{"formula": "ScCuPb", "sg": "P-62m, No. 189", "case": "+1.6% biaxial strain in the (10-10) plane, other dimensions held", "xc": "PBEsol", "density of states within about 0.2 eV of the Fermi energy [states/eV per atom]": 0.227, "strain-induced change in total energy [meV per atom]": 5.675, "mean biaxial stress (tension positive) [GPa]": 3.058}
{"formula": "TiTa2Al2", "sg": "P4/mbm, No. 127", "xc": "SevenNet-l3i5 (machine-learned potential)", "bulk modulus [GPa]": 155}
{"formula": "orthorhombic CrB", "xc": "LDA", "density of states within about 0.2 eV of the Fermi energy [states/eV per atom]": 0.645, "mean Fermi velocity ⟨v_F⟩ [10⁵ m/s]": 3.508}
{"formula": "CaAl2P2", "sg": "P6_3/mmc, No. 194", "xc": "r2SCAN", "heat of formation [eV atom⁻¹]": -0.89}
{"formula": "anticotunnite Mg2Si", "case": "at 4 GPa", "xc": "r2SCAN", "density of states within about 0.4 eV of the Fermi energy [states/eV per atom]": 0.154}
{"formula": "TiAlO3", "sg": "R-3", "case": "+1.5% biaxial strain in the (0001) plane", "xc": "r2SCAN", "V/N [Å3/atom]": 9.7}
{"formula": "C23H11F5Te2S2", "sg": "P-1", "xc": "HSE06+D3(BJ)", "V/N [Å3/atom]": 12.4}
{"formula": "W2Pt2AgAu", "sg": "Imma, No. 74", "xc": "r2SCAN", "V/N [Å3/atom]": 16.1}
{"formula": "Fe2PtMnNi4", "sg": "P4/mmm, No. 123", "xc": "PBEsol", "bulk modulus [GPa]": 201}
{"formula": "Ba4N2BrI", "sg": "R-3m, No. 166", "xc": "r2SCAN", "V/N [Å3/atom]": 30.6}
{"formula": "Al3Sb2As", "sg": "Cmcm, No. 63", "case": "-1.2% uniaxial strain along [001]", "xc": "mBEEF", "density of states within about 0.4 eV of the Fermi energy [states/eV per atom]": 0.292}
{"formula": "Cs2NaP", "sg": "P6_3/mmc, No. 194", "xc": "r2SCAN", "wavenumber of the lowest-lying optical phonon at the Brillouin zone centre (negative if imaginary) [cm⁻¹]": 33.13}